Computed values

ZrTiAs2(11-20) slab (space group R3m), 3.7 Å film by r²SCAN → electron work function 4.37 eV